[DFT (LDA)] Si-I (remark: doubtful: it includes the strain energy of another functional's geometry): ΔE (vs. I-43m phase) = -95.27 meV atom⁻¹